* Se8 Sn1 Ti3, neutral Se vacancy (V(Se)) (next to 3 Ti) in a sheet, 36-atom host supercell, chemical potentials taken from the elemental phases: SevenNet-l3i5 (machine-learned potential) formation enthalpy 0.62 eV